Ba2NiTiO5 in P4/mmm was studied in DFT-HSE06, where its calculated direct gap Eg^dir equals 3.20 eV. Within DFT-HSE06, Zn2VO3(IO4) in Pc is found to have a calculated direct gap Eg^dir of 4.25 eV. LuAcS3 in Pnma was studied in DFT-HSE06, where its calculated direct gap Eg^dir equals 1.51 eV. LiRaCl3 in I4/mcm was studied in DFT-HSE06, where its calculated direct gap Eg^dir equals 6.07 eV. Within DFT-HSE06, rock-salt CsH in Fm-3m is found to have a calculated direct gap Eg^dir of 3.21 eV. Experimentally, CsH (Fm-3m) has a band gap of 4.4 eV (at zero pressure). beta-Na2ThF6 was studied in DFT-r2SCAN, where its calculated direct gap Eg^dir equals 7.39 eV. Within DFT-HSE06, In2GeSiO6 in C2 is found to have a calculated direct gap Eg^dir of 3.26 eV, a D_calc of 5.30 g/cm3 and an E_hull (compound itself excluded from the hull) of 145 meV atom⁻¹. InAl2N3 in P6_3mc was studied in r²SCAN+rVV10, where its calculated direct gap Eg^dir equals 1.70 eV. Within DFT-HSE06, Rb2TlLuF6 in Fm-3m is found to have a calculated direct gap Eg^dir of 5.74 eV. Within DFT-r2SCAN, CaTiO2 in P-6m2 is found to have a calculated direct gap Eg^dir of 0.97 eV. Ba2TeI2 in R-3m was studied in DFT-HSE06, where its calculated direct gap Eg^dir equals 3.74 eV. Within DFT-HSE06, Sr2Hf(CN2)4 in Pmna is found to have a calculated direct gap Eg^dir of 4.07 eV.